Computed values

Formula  Space group  System  Theory  Remark  Result
InBAsBi  R3m  -  PBE  -  atomic volume 25 Å3/atom
yttrium gallium selenide YGaSe3  P3m1  V_Y^{0} defect, vs. pure elements, 35 atoms/cell  LDA  doubtful: it includes the strain energy of another functional's geometry  defect formation energy 8.0 eV
Cd4S2TeSe  Pmm2  Sb_Se defect, 1/4 substitution  PET-OMat-S (machine-learned potential)  -  substitution energy E_sub 2.0 eV
Al3PAsSb  P3m1  V_Al^{0} defect (next to 3 P and 1 Sb), vs. pure elements, 24 atoms/cell  PET-OMat-S (machine-learned potential)  -  defect formation energy 3.4 eV
intermetallic CoAl2  P-3m1  Al_Co^{0} defect, 27-atom supercell, Al-rich conditions  MACE-MPA-0 (machine-learned potential)  -  defect formation energy -0.1 eV
K2Pb2PSb  P3m1  (11-20) face, 4.4 Å thin film  LDA  -  CBM depth below vacuum 3.0 eV
rubidium potassium tantalum oxide Rb2KTaO8  I-42m  -  PBEsol  -  Voigt–Reuss–Hill shear modulus 13.48 GPa; modulus of elasticity (Hill average) 35.52 GPa; elastic tensor component C11 78.36 GPa; elastic tensor component C12 20.18 GPa; elastic tensor component C13 17.00 GPa; elastic tensor component C33 41.05 GPa
intermetallic RhCu2Ag  P2/m  -  PET-OMat-S (machine-learned potential)  -  ΔHf 0.2 eV atom⁻¹
ordered In0.6Al0.4P  I-4m2  (100) face, 4.0 Å thin film  r2SCAN  -  CBM depth below vacuum 3.6 eV
Nb3CN2  P-6m2  (11-20) face, 7.5 Å thin film  PBE  -  nearest-neighbor distance averaged over all atoms 2.139 Å; film thickness t from the outermost nuclear positions 5.803 Å; shortest interatomic contact 2.030 Å
rutile SnO2  P42/mnm  neutral Li interstitial, 24-atom cell  PBEsol  -  largest displacement magnitude among host-lattice atoms 0.122 Å
intermetallic Ta3Mo2  Fmmm  (010) face, 4.6 Å thin film  r²SCAN+rVV10  -  work function φ 4.7 eV
SnGeS2  P21/m  sheet, 1 layer  r2SCAN  -  CBM depth below vacuum 3.8 eV
Bi2Te3  -  Zn substituting for Bi in a sheet, 25% Zn  PBEsol  doubtful  work function φ 5.4 eV
intermetallic AuZnGa  P-62m  (10-10) face, 18.8 Å thin film  SevenNet-0 (machine-learned potential)  -  surface energy 0.6 J m⁻²
ordered Ta0.5Nb0.5C  R-3m  (11-20) face, 4.7 Å thin film  LDA  -  work function φ 4.4 eV
ilmenite-type MnNiO3  -  V_Mn^{0} defect, vs. pure elements, 40 atoms/cell  PBEsol  doubtful  defect formation energy 5.7 eV
Pb2O3 (lead sesquioxide)  P21/c  (010) face, 11.5 Å thin film  LDA  -  CBM depth below vacuum 4.5 eV
BaSrTiPbO6  Pmm2  -  PBE  doubtful: the cell and its end members may not have kept one structure  energy of mixing ΔE_mix (reference states: Ba2TiPbO6 and Sr2TiPbO6, both in space group P4mm) 3.183 meV/atom
SiO2 (silica)  P1  N_O defect (site 3 of 8), 1/16 substitution  MACE-MPA-0 (machine-learned potential)  -  substitution energy E_sub 5.1 eV
D011 nickel trialuminide  -  (010) face, 7.3 Å thin film  EAM (force field)  -  surface energy 1.4 J m⁻²
double perovskite Ba2CaIrO6  -  K_Ba defect, 1/6 substitution  LDA  -  substitution energy E_sub 3.4 eV
Ba2Sr3CdO6  Pmm2  -  SevenNet-l3i5 (machine-learned potential)  -  highest Gamma-point phonon wavenumber of the calculated cell 423.9 1/cm
intermetallic NiSn  Pnma  (110) face, 9.6 Å thin film  r²SCAN+rVV10  -  work function φ 4.5 eV